Computed values

In experiments on HfS2 (P-3m1), the band gap is 1.96 eV. 1T-HfS2 (P-3m1) was studied in hybrid DFT (HSE06), where its calculated energy band gap equals 1.71 eV.
intermetallic Mn4CuAu (P4/mmm) was studied in DFT (r2SCAN), where its net magnetic moment μ equals 0.00 Bohr magnetons per atom.